Computed values

HSE06 gives the (010) surface of Zn5S2SeTe2 (Cm) (8.1 Å film) an ionisation energy of 6.20 eV. r²SCAN gives tetragonal In4AlSb5 (1 0 0) (No. 119) (thickness t = 4.6 Å) an ionisation energy of 5.04 eV. r2SCAN+D3(BJ) gives trigonal LaAlWO6 (11-20) (No. 149) (thickness t = 5.1 Å) an ionisation energy of 7.66 eV. SCAN+rVV10 predicts that the (100) surface of SrSnS2 (P21/m) (8.4 Å film) has an ionisation energy of 4.66 eV. PBEsol predicts that the (11-20) surface of CsAcS2 (R-3m) (4.4 Å film) has an ionisation energy of 4.36 eV. r2SCAN+rVV10 predicts that an isolated sheet of monoclinic Hf2PtS3Se3 (No. 8) (thickness 1 layer) has an ionisation energy of 5.96 eV. HISS gives monoclinic FeSeS (0 1 0) (No. 14) (thickness t = 11.0 Å) (remark: doubtful: the k-points may have missed a band edge, or a crossing of bands) an ionisation energy of 6.08 eV. r²SCAN gives rhombohedral MgLa2VO6 (11-20) (No. 148) (thickness t = 8.3 Å) an ionisation energy of 4.06 eV. r²SCAN predicts that tetragonal Cs2TeCl4Br2 (1 0 0) (No. 139) (thickness t = 7.5 Å) has an ionisation energy of 6.59 eV. HSE06 gives tetragonal Al2BP2As (1 0 0) (No. 119) (thickness t = 7.3 Å) an ionisation energy of 5.39 eV. HSE12s predicts that the (100) surface of TlSbF6 (C2/m) (3.8 Å film) has an ionisation energy of 9.56 eV. HISS gives the (11-20) surface of YTlSSe (P63mc) (6.0 Å film) an ionisation energy of 4.90 eV. PBEsol gives tetragonal RbNaO (1 0 0) (No. 129) (thickness t = 10.1 Å) an ionisation energy of 2.37 eV. r²SCAN predicts that a (001) surface slab of MgCd4O5 (thickness ≈ 9 Å, Zn substituted for the outermost Cd) has an ionisation energy of 5.80 eV. HISS gives the (100) surface of Fr2HgF2Cl2 (I4/mmm) (9.9 Å film) an ionisation energy of 6.98 eV. r2SCAN+D4 gives a (1 0 0) slab of ferruccite (NaBF4) (No. 63) (thickness t = 3.4 Å) an ionisation energy of 9.72 eV. HSEsol gives orthorhombic CsHg2GaTe4 (0 0 1) (No. 23) (thickness t = 18.9 Å) an ionisation energy of 5.81 eV. HSE06+D3(BJ) predicts that an isolated sheet of monoclinic At2Br (No. 5) (thickness 1 layer) has an ionisation energy of 6.51 eV. PBEsol gives monoclinic Cu2HgSiS3Se (0 1 0) (No. 8) (thickness t = 15.5 Å) an ionisation energy of 5.51 eV. r²SCAN gives cubic Na3NbSe4 (0 0 1) (No. 217) (thickness t = 14.7 Å) an ionisation energy of 6.02 eV. LDA gives rhombohedral CdHg3S2Te2 (11-20) (No. 160) (thickness t = 8.7 Å) an ionisation energy of 5.43 eV. GAM predicts that trigonal Cs2PbF6 (11-20) (No. 164) (thickness t = 12.8 Å) has an ionisation energy of 7.93 eV. HSE06 gives the (010) surface of BiInO3 (Pna21) (5.6 Å film) an ionisation energy of 5.98 eV. HSE06 gives the (100) surface of MgZn2S2Se (Imm2) (3.9 Å film) an ionisation energy of 6.78 eV.